DFT results

We ran r2SCAN+rVV10 on the (100) surface plane of LiCaAs (space group Pnma, no. 62) and found that its specific surface energy is 1.01 J m-2.
When the (101̄3) surface plane of W₂Mn₃Si (space group P6₃/mmc, no. 194) is calculated with r²SCAN, the specific surface energy is 2.92 J m-2.
When the (110) surface plane of ordered Mg₀.₂₅Zn₀.₇₅S (space group P4̄3m, no. 215) is calculated with r²SCAN, the specific surface energy is 0.58 J m-2.
We ran r2SCAN+rVV10 on the (10-1) surface of (C4H4N2)(C2I2) (space group P-1) and found that its specific surface energy is 0.21 J m-2.
We ran r²SCAN on the (311̄) surface plane of Th₂Tc₂C₃ (space group C2/m, no. 12) and found that its specific surface energy is 1.31 J m-2.
We ran r²SCAN on the (20-21) surface of TaFeB (space group P-62m) and found that its specific surface energy is 3.39 J m-2.
When the (511̄) surface plane of Fe₈Co₂Ga (space group C2/m, no. 12) is calculated with r²SCAN, the specific surface energy is 2.36 J m-2.
When the (150) surface plane of TbCuSi₂ (space group Cmcm, no. 63) is calculated with r²SCAN, the specific surface energy is 1.14 J m-2.
When the (31-1) surface of GdBO3 (space group C2/c) is calculated with r²SCAN, the specific surface energy is 0.88 J m-2.
When the (001) surface plane of HoFeAl₅ (space group P4/mmm, no. 123) is calculated with r²SCAN, the specific surface energy is 1.36 J m-2.
We ran r²SCAN on the (011̄5) surface plane of Fe₆Zn (space group R3̄m, no. 166) and found that its specific surface energy is 2.22 J m-2.
We ran r²SCAN on the (201) surface plane of AgAsO₂ (space group C2, no. 5) and found that its specific surface energy is 0.42 J m-2.